DFT results

1. Be2CuGaSe4 (space group I-42m): r²SCAN+rVV10 density ρ 5.05 g/cm³, energy relative to competing phases 25 meV/atom, crystal binding energy relative to isolated atoms 3.94 eV per atom
2. Sr2CuO2Se (space group P4/mmm), (001) surface: r2SCAN meta-GGA WF 5.44 eV